Computed values

1. Co4NbTi5 (No. 123): optB88-vdW electronic density of states near the Fermi level (within about 0.2 eV) 1.149 states/eV per atom, near-EF spin polarization 2.40 %, largest on-site spin moment 0.741 μ_B
2. (11-20)-oriented La2LiO6Ta surface (No. 148), 11.3 Å film: HISS+SOC (remark: doubtful: the cells may differ in a second way, such as a distortion that only some of them made, so their differences needn't come from the stated change) E_vac − E_CBM 2.1 eV
3. MnScSi, thin film exposing the (100) face, about 8 Å thick (on the ordered crystal's own axes): DFT-PBEsol unit-cell edge length a 3.745 Å, lattice parameter b 6.629 Å, nearest-neighbor distance averaged over all atoms 2.478 Å, z_max − z_min of the atomic positions 5.525 Å
4. (110)-oriented rutile O2Pb surface, 14.1 Å film: SevenNet-l3i5 (machine-learned potential) surface energy per unit area 0.7 J/m²
5. Ag2C2N2TeS (Pmn21): PET-MAD-S 1.6 (machine-learned potential) heat of formation 0.3 eV per atom
6. (10-10)-oriented Co5Fe surface (No. 164), 13.6 Å film: DFT-PBEsol (remark: doubtful: the cells may differ in a second way, such as a distortion that only some of them made, so their differences needn't come from the stated change) electronic density of states near the Fermi level (within about 0.2 eV) 1.080 states/eV per atom, near-EF spin polarization -45.09 %, largest on-site spin moment 2.479 μ_B
7. (0001)-oriented Mn3Sn surface (No. 194), 4.2 Å film: DFT-PBEsol E_vac − EF 4.6 eV
8. Ag3PtZn4, thin film exposing the (110) face, about 8 Å thick, with Au for the outermost Ag: GAM E_vac − EF 4.4 eV
9. Al3BCo8 (No. 89): DFT-PBEsol cell volume per atom 11 A^3/atom
10. MgZn2S2Se (Imm2): DFT-HSE06 calculated Eg (direct) 3.174 eV, hole conductivity effective mass (directional harmonic mean) 0.490 m₀
11. AlRu4Ti5 (No. 123): PET-MAD-S 1.6 (machine-learned potential) cell volume per atom 15 A^3/atom
12. Ba3Sr2In4 (P-3m1): DFT-HSE06 calculated energy gap 0.0 eV